At the r2SCAN level, Co$_2$ScYMg$_3$ (C2/m) shows a formation energy from the elements of -0.1 eV per atom.
At the HSE06 level, ZnAg$_2$La$_4$Mg (C2/m) shows a mean atomic volume of 29 Å³/atom.
At the r2SCAN level, a (001)-oriented AgFe$_2$S$_3$ surface (P2$_1$/c) (film thickness 10.6 Å) shows a calculated band gap E$_g$ of 0.0 eV.
At the PET-OMat-S (machine-learned potential) level, a Sb$_{\mathrm{As}}$ center in NiNbBaAs$_2$ (I$\bar{4}$m2) (1 of 10 replaced) shows an energy of substitution of 0.9 eV.
At the PET-MAD-S 1.6 (machine-learned potential) level, a Pb$_{\mathrm{Al}}$ center in AlInSb$_2$ (R3m) (1 of 7 replaced) shows an energy of substitution of 0.8 eV.
According to SevenNet-0 (machine-learned potential), a (100)-oriented PtSnO$_4$ surface (Cmmm) (film thickness 16.3 Å) has a specific surface energy of 0.9 J/m^2.
At the r2SCAN level, a neutral Vac$_{\mathrm{Ga}}$ center (site 2 of 4) in Ga$_6$AsSb$_5$ (R3) (supercell size: 24 atoms, reference: pure elements) (remark: doubtful) shows an E$_{form}$ of 2.3 eV.
According to PBEsol, a slab cut parallel to the (100) plane of Pt$_8$Fe (parent-cubic {110} orientation, thickness of about 8 Å, with replacement of the outermost platinum by palladium) has a density of electronic states g(E) within roughly 0.2 eV on either side of the Fermi level of 1.242 states/eV per atom, a spin polarisation near the Fermi level of -14.40 % and a largest local magnetic moment (spin contribution) of 3.317 μB.
At the HSE06 level, Fe substituting for Cu in chalcopyrite CuGaTe2 (I-42d) (1 in 8) shows an energy of substitution of 0.5 eV.
At the r2SCAN level, a Ni$_{\mathrm{Ru}}$ center (8-fold site) in Al$_4$CoRhRu$_2$ (R3m) (1 of 8 replaced) shows a density of electronic states g(E) within roughly 0.4 eV on either side of the Fermi level of 0.342 states/eV per atom.
According to HSE06, IrMo$_3$Ta$_4$ (Pmmm) has an incompressibility of 261 GPa.
At the r2SCAN level, CaBa$_2$S$_3$ (P$\bar{3}$m1) shows a lattice parameter a of 4.364 Å and a cell parameter along the c axis of 10.77 Å.
According to SCAN+rVV10, a Pb$_{\mathrm{In}}$ center (10-fold site) in In$_5$Ag$_4$ (C2/m) (1 of 15 replaced) (remark: doubtful: it includes the strain energy of another functional's geometry) has an energy of substitution of 0.1 eV.
According to PBEsol, a (010)-oriented Al$_2$GaNiPd$_2$Hf$_3$ surface (Amm2) (film thickness 6.1 Å) has a specific surface energy of 2.2 J/m^2.
According to PBEsol, a Co$_{\mathrm{Ni}}$ center in NiSrGe$_3$ (I4mm) (1 of 5 replaced) has a density of electronic states g(E) within roughly 0.4 eV on either side of the Fermi level of 0.344 states/eV per atom.
At the r2SCAN level, Ga$_2$CdSiAs$_4$ (I$\bar{4}$2m) shows an incompressibility of 70 GPa.